Calculations on Hf2ZrV (Imm2) (+1% biaxial strain in the (001) plane, other dimensions held) with GGA-PBEsol yield a DOS within ~0.2 eV of E_F of 1.391 states/eV per atom, an average v_F of 2.190 10⁵ m/s, a near-E_F spin polarization of -35.86 % and a maximum atom-resolved spin moment of 1.967 μ_B.
Calculations on Ta2Nb3N5 (C2/m) (at 8 GPa) with GGA-PBEsol yield a DOS within ~0.2 eV of E_F of 0.393 states/eV per atom.